{"compound": "non-crystalline InGaZnO4", "system": "O atom (bonded to 1 In, 1 Ga and 2 Zn; 2.53 Å from the defect) at interstitial H (charge -1; as H on metal; nearest metals In at 1.8 Å, In at 2.0 Å, Ga at 2.7 Å, Zn at 2.7 Å and Zn at 3.0 Å)", "method": "LAK on r2SCAN geometries", "remark": "such values missed their lab check; a learned potential made the glass; usually not the lowest form at this charge; includes a lasting rearrangement of the glass", "oxygen-17 quadrupolar coupling C_Q [MHz]": -2.23}